Relaxed structures from a DFT study of SiH3SiHSiH3 adsorbed on Si-terminated PtSi(011) (axes b < a < c) precovered with 15.8 Si per nm²

They can include metastable forms and reference structures, such as a clean host or a free molecule. Learned potentials proposed many of the starting structures, and made any amorphous part.

A slab (H7Pt48Si76), relaxed in rev-vdW-DF2 with the first 48 atoms held:
131
Lattice="13.2958 0 0 -5.9615 11.8844 0 0 0 27.5" pbc="T T F"
Si 6.135 1.099 6
Si 12.101 1.52 6
Si 1.321 4.07 6
Si 7.286 4.491 6
Si -3.494 7.041 6
Si 2.472 7.462 6
Si 4.988 10.012 6
Si -2.342 10.433 6
Pt 3.877 0.831 6.859
Pt 8.06 2.352 6.859
Pt -0.938 3.802 6.859
Pt 3.245 5.323 6.859
Pt 7.544 6.773 6.859
Pt -1.569 8.294 6.859
Pt 2.729 9.744 6.859
Pt 6.912 11.265 6.859
Pt 10.164 0.376 7.21
Pt 1.167 1.826 7.21
Pt 5.35 3.347 7.21
Pt 9.648 4.797 7.21
Pt 0.535 6.318 7.21
Pt 4.834 7.768 7.21
Pt -4.279 9.289 7.21
Pt 0.019 10.739 7.21
Si 7.906 0.108 8.069
Si 10.422 2.658 8.069
Si 3.091 3.079 8.069
Si 5.607 5.629 8.069
Si -1.723 6.051 8.069
Si 0.793 8.601 8.069
Si 6.758 9.022 8.069
Si -4.021 11.572 8.069
Si 4.608 0.151 9.099
Si 7.124 2.701 9.099
Si -0.206 3.122 9.099
Si 2.31 5.672 9.099
Si 8.275 6.093 9.099
Si -2.505 8.643 9.099
Si 3.461 9.065 9.099
Si 5.977 11.615 9.099
Pt 0.567 0.984 9.958
Pt 4.866 2.433 9.958
Pt 9.049 3.955 9.958
Pt 0.051 5.405 9.958
Pt 4.234 6.926 9.958
Pt 8.533 8.376 9.958
Pt -0.58 9.897 9.958
Pt 3.719 11.347 9.958
Pt 6.956 0.45 10.279
Pt 11.147 1.955 10.298
Pt 2.112 3.393 10.28
Pt 6.35 4.933 10.298
Pt -2.691 6.363 10.29
Pt 1.523 7.9 10.302
Pt 5.813 9.365 10.345
Pt -3.304 10.864 10.297
Si 2.905 1.282 11.116
Si 8.884 1.697 11.13
Si -1.913 4.245 11.127
Si 4.073 4.644 11.059
Si 6.564 7.221 11.14
Si -0.745 7.635 11.105
Si 1.758 10.204 11.123
Si 7.743 10.617 11.178
Si -0.377 1.284 12.201
Si 0.743 4.664 12.21
Si 9.268 7.583 12.182
Si -1.553 10.236 12.186
Si 4.379 10.53 12.203
Si 5.605 1.828 12.292
Si 8.044 4.243 12.273
Si 3.325 7.218 12.269
Pt 10.615 0.893 12.995
Pt 0.962 6.899 13.049
Pt -3.87 9.851 13.045
Pt 0.413 11.517 13.035
Pt 1.557 2.57 13.07
Pt 10.075 5.487 13.117
Pt 5.304 8.526 13.212
Pt 3.58 0.471 13.278
Pt -1.175 3.414 13.31
Pt 3.156 4.934 13.261
Pt 7.316 6.369 13.324
Pt -1.711 7.998 13.301
Pt 2.472 9.328 13.311
Pt 8.02 2.014 13.375
Pt 6.812 10.991 13.444
Pt 5.956 3.835 13.845
Si 7.619 8.661 14.128
Si 0.165 9.313 14.115
Si 3.805 2.755 14.206
Si 9.895 3.249 14.242
Si -0.97 5.769 14.177
Si 4.98 6.23 14.19
Si 2.702 11.633 14.198
Si 1.307 0.448 14.356
Si -0.414 11.869 15.336
Si 11.149 0.143 15.373
Si 1.107 6.466 15.55
Si -3.483 9.452 15.548
Si 5.83 9.665 15.54
Si 0.983 2.678 15.599
Si 11.935 2.37 15.678
Si 10.134 5.492 15.691
Si 2.091 8.675 15.73
Si 2.639 4.733 15.799
Si 8.02 6.541 15.796
Si -2.745 11.64 15.774
Si 6.026 2.418 15.914
Si -1.541 8.239 15.899
Si 8.324 1.882 16.024
Si 6.351 4.924 16.132
Si 4.43 6.251 16.489
Si 0.15 9.825 16.545
Si 3.093 11.569 16.521
Si 3.685 2.699 16.626
Si -1.027 6.079 16.728
Si 7.831 8.758 16.65
Si 10.046 3.37 16.76
Si 4.169 8.592 16.872
Si 1.99 1.17 17.241
H 6.261 11.688 18.275
Si 4.271 9.297 19.116
Si 5.328 11.384 19.405
H 10.274 0.592 19.495
H 1.352 10.513 19.55
H 1.356 8.082 19.628
H 5.069 8.254 19.852
Si 2.104 9.314 20.026
H 6.121 11.362 20.674
H 2.19 9.361 21.518

A slab (H7Pt48Si76), relaxed in rev-vdW-DF2 with the first 48 atoms held:
131
Lattice="13.2958 0 0 -5.9615 11.8844 0 0 0 27.5" pbc="T T F"
Si 6.135 1.099 6
Si 12.101 1.52 6
Si 1.321 4.07 6
Si 7.286 4.491 6
Si -3.494 7.041 6
Si 2.472 7.462 6
Si 4.988 10.012 6
Si -2.342 10.433 6
Pt 3.877 0.831 6.859
Pt 8.06 2.352 6.859
Pt -0.938 3.802 6.859
Pt 3.245 5.323 6.859
Pt 7.544 6.773 6.859
Pt -1.569 8.294 6.859
Pt 2.729 9.744 6.859
Pt 6.912 11.265 6.859
Pt 10.164 0.376 7.21
Pt 1.167 1.826 7.21
Pt 5.35 3.347 7.21
Pt 9.648 4.797 7.21
Pt 0.535 6.318 7.21
Pt 4.834 7.768 7.21
Pt -4.279 9.289 7.21
Pt 0.019 10.739 7.21
Si 7.906 0.108 8.069
Si 10.422 2.658 8.069
Si 3.091 3.079 8.069
Si 5.607 5.629 8.069
Si -1.723 6.051 8.069
Si 0.793 8.601 8.069
Si 6.758 9.022 8.069
Si -4.021 11.572 8.069
Si 4.608 0.151 9.099
Si 7.124 2.701 9.099
Si -0.206 3.122 9.099
Si 2.31 5.672 9.099
Si 8.275 6.093 9.099
Si -2.505 8.643 9.099
Si 3.461 9.065 9.099
Si 5.977 11.615 9.099
Pt 0.567 0.984 9.958
Pt 4.866 2.433 9.958
Pt 9.049 3.955 9.958
Pt 0.051 5.405 9.958
Pt 4.234 6.926 9.958
Pt 8.533 8.376 9.958
Pt -0.58 9.897 9.958
Pt 3.719 11.347 9.958
Pt 6.962 0.46 10.319
Pt 11.153 1.959 10.278
Pt 2.136 3.427 10.326
Pt 6.336 4.93 10.257
Pt 1.511 7.907 10.28
Pt -3.293 10.872 10.259
Pt -2.665 6.386 10.36
Pt 5.814 9.367 10.36
Si 2.894 1.29 11.068
Si -1.9 4.247 11.126
Si 6.587 7.213 11.091
Si 1.754 10.204 11.103
Si 8.891 1.71 11.195
Si 4.074 4.672 11.195
Si -0.755 7.661 11.22
Si 7.746 10.611 11.217
Si 5.564 1.656 12.196
Si 0.749 4.586 12.196
Si 3.276 7.197 12.208
Si 9.29 7.551 12.221
Si -1.488 10.196 12.22
Si 4.394 10.531 12.206
Si -0.334 1.214 12.269
Si 8.158 4.25 12.267
Pt 10.589 0.912 12.934
Pt 5.734 3.913 12.938
Pt 0.91 6.851 12.925
Pt -3.865 9.845 12.936
Pt 0.481 11.506 13.105
Pt 3.597 0.409 13.185
Pt 1.608 2.569 13.176
Pt 5.224 8.451 13.169
Pt 2.456 9.312 13.243
Pt -1.159 3.368 13.289
Pt 10.108 5.559 13.314
Pt 7.27 6.323 13.257
Pt 7.949 2.115 13.495
Pt 3.092 5.067 13.499
Pt -1.625 8.118 13.567
Pt 6.758 10.875 13.58
Si 3.869 2.727 14.047
Si 7.62 8.595 14.07
Si -0.891 5.735 14.17
Si 2.733 11.676 14.176
Si 1.393 0.238 14.27
Si 9.943 3.242 14.305
Si 5.04 6.232 14.277
Si 0.282 9.383 14.369
Si 11.273 0.248 15.342
Si 1.572 6.17 15.367
Si -2.942 9.371 15.443
Si 6.597 3.105 15.504
Si -1.107 2.395 15.637
Si 7.07 5.425 15.607
Si -2.242 11.608 15.638
Si 1.243 2.123 15.697
Si 2.309 8.439 15.652
Si 4.674 8.447 15.669
Si 0.154 11.685 15.663
Si 10.384 5.471 15.832
Si 3.403 4.909 16.138
Si 6.331 10.108 16.086
Si 8.454 1.864 16.178
Si -1.143 8.049 16.197
Si 4.347 2.728 16.311
Si 8.293 8.726 16.325
Si 3.207 11.501 16.477
Si -0.55 5.762 16.624
Si 5.162 6.383 16.746
Si 10.306 3.295 16.788
Si 0.599 9.586 16.817
Si 8.618 6.512 17.001
Si 2.837 1.188 17.318
H 6.103 3.866 18.77
H 8.185 2.75 19.35
Si 8.491 5.942 19.278
Si 7.32 3.932 19.641
H -1.881 7.114 19.75
H -1.912 4.682 19.76
H 7.718 7.053 19.931
Si -2.641 5.907 20.199
H 6.887 3.876 21.072
H -2.731 5.917 21.691

A slab (H7Pt48Si76), relaxed in rev-vdW-DF2 with the first 48 atoms held:
131
Lattice="13.2958 0 0 -5.9615 11.8844 0 0 0 27.5" pbc="T T F"
Si 6.135 1.099 6
Si 12.101 1.52 6
Si 1.321 4.07 6
Si 7.286 4.491 6
Si -3.494 7.041 6
Si 2.472 7.462 6
Si 4.988 10.012 6
Si -2.342 10.433 6
Pt 3.877 0.831 6.859
Pt 8.06 2.352 6.859
Pt -0.938 3.802 6.859
Pt 3.245 5.323 6.859
Pt 7.544 6.773 6.859
Pt -1.569 8.294 6.859
Pt 2.729 9.744 6.859
Pt 6.912 11.265 6.859
Pt 10.164 0.376 7.21
Pt 1.167 1.826 7.21
Pt 5.35 3.347 7.21
Pt 9.648 4.797 7.21
Pt 0.535 6.318 7.21
Pt 4.834 7.768 7.21
Pt -4.279 9.289 7.21
Pt 0.019 10.739 7.21
Si 7.906 0.108 8.069
Si 10.422 2.658 8.069
Si 3.091 3.079 8.069
Si 5.607 5.629 8.069
Si -1.723 6.051 8.069
Si 0.793 8.601 8.069
Si 6.758 9.022 8.069
Si -4.021 11.572 8.069
Si 4.608 0.151 9.099
Si 7.124 2.701 9.099
Si -0.206 3.122 9.099
Si 2.31 5.672 9.099
Si 8.275 6.093 9.099
Si -2.505 8.643 9.099
Si 3.461 9.065 9.099
Si 5.977 11.615 9.099
Pt 0.567 0.984 9.958
Pt 4.866 2.433 9.958
Pt 9.049 3.955 9.958
Pt 0.051 5.405 9.958
Pt 4.234 6.926 9.958
Pt 8.533 8.376 9.958
Pt -0.58 9.897 9.958
Pt 3.719 11.347 9.958
Pt 6.954 0.448 10.279
Pt 11.153 1.961 10.284
Pt 2.112 3.393 10.284
Pt 6.352 4.926 10.296
Pt -2.69 6.366 10.292
Pt 1.509 7.905 10.32
Pt -3.314 10.866 10.304
Pt 5.826 9.363 10.364
Si 4.081 4.642 11.049
Si 2.905 1.28 11.122
Si 8.89 1.702 11.121
Si -1.911 4.249 11.137
Si -0.755 7.643 11.125
Si 1.77 10.204 11.129
Si 6.584 7.209 11.156
Si 7.73 10.631 11.243
Si -0.393 1.265 12.204
Si 0.754 4.68 12.199
Si 3.286 7.181 12.204
Si 9.272 7.612 12.196
Si -1.555 10.251 12.189
Si 4.429 10.543 12.207
Si 5.603 1.806 12.269
Si 8.055 4.29 12.268
Pt 10.62 0.931 12.964
Pt -3.884 9.869 13.038
Pt 0.429 11.521 13.019
Pt 1.543 2.552 13.075
Pt 10.08 5.527 13.132
Pt 0.994 6.911 13.085
Pt 5.225 8.414 13.14
Pt 3.59 0.487 13.309
Pt -1.157 3.452 13.333
Pt 3.164 4.931 13.251
Pt -1.67 8.044 13.333
Pt 2.502 9.357 13.307
Pt 8.048 2.037 13.367
Pt 7.338 6.43 13.38
Pt 6.727 10.965 13.614
Pt 5.963 3.807 13.732
Si -0.949 5.801 14.191
Si 4.987 6.128 14.218
Si 7.578 8.736 14.233
Si 0.215 9.344 14.185
Si 2.715 11.675 14.184
Si 1.309 0.421 14.318
Si 3.797 2.768 14.255
Si 9.908 3.29 14.257
Si 5.676 0.049 15.326
Si 11.165 0.269 15.392
Si 0.901 3.005 15.458
Si 4.374 8.45 15.517
Si -3.434 9.447 15.518
Si 1.117 6.543 15.597
Si 11.918 2.471 15.749
Si 10.171 5.564 15.692
Si -2.591 11.589 15.723
Si 6.069 2.486 15.849
Si 2.718 4.867 15.774
Si 8.07 6.625 15.811
Si -1.467 8.303 15.929
Si 2.047 8.75 15.855
Si 8.357 1.95 16.02
Si 6.386 5.018 16.045
Si 6.098 10.016 15.99
Si 3.114 11.619 16.525
Si 4.492 6.345 16.643
Si 2.026 1.307 16.74
Si 3.789 2.887 16.699
Si 0.163 9.96 16.656
Si 10.034 3.471 16.809
Si -0.991 6.131 16.763
Si 7.994 8.779 16.805
H 7.168 11.716 18.49
Si 1.069 0.639 18.768
H -2.912 10.042 18.936
H -0.373 3.458 19.044
Si -3.212 11.238 19.784
H 3.979 0.199 19.874
Si 0.539 2.632 19.892
H 1.803 3.389 20.133
H -0.124 2.353 21.202
H -3.592 10.781 21.156

A slab (H7Pt48Si76), relaxed in rev-vdW-DF2 with the first 48 atoms held:
131
Lattice="13.2958 0 0 -5.9615 11.8844 0 0 0 27.5" pbc="T T F"
Si 6.135 1.099 6
Si 12.101 1.52 6
Si 1.321 4.07 6
Si 7.286 4.491 6
Si -3.494 7.041 6
Si 2.472 7.462 6
Si 4.988 10.012 6
Si -2.342 10.433 6
Pt 3.877 0.831 6.859
Pt 8.06 2.352 6.859
Pt -0.938 3.802 6.859
Pt 3.245 5.323 6.859
Pt 7.544 6.773 6.859
Pt -1.569 8.294 6.859
Pt 2.729 9.744 6.859
Pt 6.912 11.265 6.859
Pt 10.164 0.376 7.21
Pt 1.167 1.826 7.21
Pt 5.35 3.347 7.21
Pt 9.648 4.797 7.21
Pt 0.535 6.318 7.21
Pt 4.834 7.768 7.21
Pt -4.279 9.289 7.21
Pt 0.019 10.739 7.21
Si 7.906 0.108 8.069
Si 10.422 2.658 8.069
Si 3.091 3.079 8.069
Si 5.607 5.629 8.069
Si -1.723 6.051 8.069
Si 0.793 8.601 8.069
Si 6.758 9.022 8.069
Si -4.021 11.572 8.069
Si 4.608 0.151 9.099
Si 7.124 2.701 9.099
Si -0.206 3.122 9.099
Si 2.31 5.672 9.099
Si 8.275 6.093 9.099
Si -2.505 8.643 9.099
Si 3.461 9.065 9.099
Si 5.977 11.615 9.099
Pt 0.567 0.984 9.958
Pt 4.866 2.433 9.958
Pt 9.049 3.955 9.958
Pt 0.051 5.405 9.958
Pt 4.234 6.926 9.958
Pt 8.533 8.376 9.958
Pt -0.58 9.897 9.958
Pt 3.719 11.347 9.958
Pt 6.963 0.461 10.319
Pt 11.154 1.959 10.278
Pt 2.135 3.426 10.326
Pt 6.337 4.93 10.257
Pt 1.511 7.907 10.282
Pt -3.294 10.872 10.259
Pt -2.665 6.386 10.361
Pt 5.815 9.367 10.359
Si 2.894 1.29 11.068
Si -1.9 4.247 11.127
Si 6.587 7.214 11.091
Si 1.754 10.204 11.103
Si 8.891 1.71 11.196
Si 4.075 4.671 11.193
Si -0.755 7.66 11.221
Si 7.746 10.611 11.218
Si 5.565 1.656 12.196
Si 0.747 4.586 12.196
Si 3.275 7.197 12.208
Si 9.291 7.55 12.221
Si -1.488 10.197 12.219
Si 4.394 10.533 12.206
Si -0.334 1.213 12.269
Si 8.16 4.25 12.267
Pt 10.589 0.913 12.933
Pt 5.734 3.913 12.939
Pt 0.91 6.85 12.929
Pt -3.865 9.844 12.935
Pt 0.482 11.507 13.104
Pt 3.596 0.409 13.185
Pt 1.608 2.569 13.175
Pt 5.224 8.452 13.167
Pt 2.457 9.312 13.243
Pt -1.159 3.369 13.29
Pt 10.109 5.558 13.318
Pt 7.27 6.322 13.255
Pt 7.949 2.116 13.495
Pt 3.092 5.065 13.494
Pt -1.624 8.118 13.567
Pt 6.758 10.875 13.582
Si 3.869 2.726 14.046
Si 7.618 8.595 14.066
Si -0.891 5.735 14.175
Si 2.733 11.677 14.175
Si 1.393 0.239 14.272
Si 9.945 3.241 14.309
Si 5.039 6.232 14.269
Si 0.282 9.386 14.368
Si 11.275 0.247 15.341
Si 1.566 6.172 15.371
Si -2.944 9.372 15.442
Si 6.599 3.106 15.507
Si -1.106 2.393 15.638
Si 7.069 5.428 15.609
Si -2.243 11.607 15.637
Si 1.244 2.129 15.696
Si 2.308 8.441 15.653
Si 4.672 8.45 15.666
Si 0.152 11.689 15.66
Si 10.39 5.465 15.836
Si 3.396 4.904 16.13
Si 6.331 10.109 16.097
Si 8.46 1.869 16.18
Si -1.143 8.055 16.195
Si 4.348 2.726 16.31
Si 8.291 8.722 16.318
Si 3.209 11.504 16.477
Si -0.553 5.771 16.636
Si 5.153 6.382 16.733
Si 10.314 3.294 16.799
Si 0.6 9.591 16.816
Si 8.624 6.511 16.998
Si 2.835 1.187 17.317
H 5.909 4.072 18.866
H 7.954 2.803 19.215
Si 8.42 5.985 19.279
Si 7.188 4.013 19.641
H 6.042 8.063 19.568
H 9.797 5.836 19.859
H 8.209 9.074 19.981
Si 7.369 7.862 20.227
H 6.86 3.896 21.095
H 7.162 7.696 21.697

A slab (H7Pt48Si76), relaxed in rev-vdW-DF2 with the first 48 atoms held:
131
Lattice="13.2958 0 0 -5.9615 11.8844 0 0 0 27.5" pbc="T T F"
Si 6.135 1.099 6
Si 12.101 1.52 6
Si 1.321 4.07 6
Si 7.286 4.491 6
Si -3.494 7.041 6
Si 2.472 7.462 6
Si 4.988 10.012 6
Si -2.342 10.433 6
Pt 3.877 0.831 6.859
Pt 8.06 2.352 6.859
Pt -0.938 3.802 6.859
Pt 3.245 5.323 6.859
Pt 7.544 6.773 6.859
Pt -1.569 8.294 6.859
Pt 2.729 9.744 6.859
Pt 6.912 11.265 6.859
Pt 10.164 0.376 7.21
Pt 1.167 1.826 7.21
Pt 5.35 3.347 7.21
Pt 9.648 4.797 7.21
Pt 0.535 6.318 7.21
Pt 4.834 7.768 7.21
Pt -4.279 9.289 7.21
Pt 0.019 10.739 7.21
Si 7.906 0.108 8.069
Si 10.422 2.658 8.069
Si 3.091 3.079 8.069
Si 5.607 5.629 8.069
Si -1.723 6.051 8.069
Si 0.793 8.601 8.069
Si 6.758 9.022 8.069
Si -4.021 11.572 8.069
Si 4.608 0.151 9.099
Si 7.124 2.701 9.099
Si -0.206 3.122 9.099
Si 2.31 5.672 9.099
Si 8.275 6.093 9.099
Si -2.505 8.643 9.099
Si 3.461 9.065 9.099
Si 5.977 11.615 9.099
Pt 0.567 0.984 9.958
Pt 4.866 2.433 9.958
Pt 9.049 3.955 9.958
Pt 0.051 5.405 9.958
Pt 4.234 6.926 9.958
Pt 8.533 8.376 9.958
Pt -0.58 9.897 9.958
Pt 3.719 11.347 9.958
Pt 6.944 0.447 10.317
Pt 11.155 1.958 10.272
Pt 2.122 3.406 10.296
Pt 6.346 4.92 10.306
Pt -2.685 6.372 10.301
Pt 1.509 7.901 10.318
Pt -3.313 10.869 10.299
Pt 5.827 9.379 10.381
Si 2.904 1.283 11.075
Si 8.894 1.696 11.136
Si -1.91 4.247 11.114
Si 4.094 4.644 11.101
Si 6.577 7.223 11.119
Si -0.753 7.641 11.144
Si 1.754 10.207 11.105
Si 7.737 10.629 11.267
Si -0.361 1.237 12.228
Si 0.73 4.645 12.199
Si 3.29 7.203 12.21
Si 9.271 7.604 12.193
Si -1.526 10.222 12.206
Si 4.414 10.547 12.206
Si 5.613 1.752 12.261
Si 8.122 4.267 12.251
Pt 10.619 0.921 12.945
Pt -3.883 9.847 13.013
Pt 1.577 2.558 13.076
Pt 10.075 5.523 13.139
Pt 0.965 6.873 13.062
Pt 3.581 0.45 13.205
Pt 5.874 4 13.21
Pt 5.216 8.477 13.209
Pt 2.464 9.341 13.241
Pt 0.41 11.525 13.185
Pt -1.169 3.405 13.28
Pt 3.11 4.965 13.288
Pt 7.32 6.47 13.319
Pt 7.996 2.053 13.379
Pt -1.675 8.025 13.374
Pt 6.783 10.977 13.675
Si 3.906 2.747 14.078
Si 9.902 3.268 14.231
Si -0.963 5.739 14.184
Si 4.973 6.191 14.182
Si 7.6 8.72 14.228
Si 0.225 9.283 14.222
Si 2.719 11.666 14.158
Si 1.356 0.472 14.386
Si 11.22 0.256 15.363
Si 1.214 6.396 15.54
Si -3.323 9.33 15.479
Si 1.068 2.747 15.6
Si 4.49 8.371 15.646
Si -0.284 11.647 15.555
Si 11.992 2.46 15.68
Si 6.436 4.668 15.665
Si 10.127 5.48 15.711
Si 2.143 8.607 15.748
Si -2.648 11.547 15.693
Si 2.821 4.744 15.844
Si 7.981 6.468 15.784
Si 8.287 1.894 15.896
Si -1.414 8.127 15.996
Si 6.18 10.008 16.061
Si 3.871 2.625 16.437
Si 3.184 11.568 16.461
Si 4.721 6.179 16.604
Si 10.03 3.344 16.743
Si -0.937 5.908 16.69
Si 8.071 8.651 16.714
Si 0.278 9.658 16.748
Si 6.102 1.773 16.783
Si 2.116 1.146 17.123
Si 6.301 1.378 19.09
H -1.726 10.797 19.094
H 7.301 4.391 19.336
H 7.637 0.76 19.383
H 4.897 4.163 19.567
Si 6.214 3.563 19.949
Si 4.586 0.051 20
H 3.364 0.881 20.217
H -0.932 11.378 21.315
H 6.35 3.612 21.436
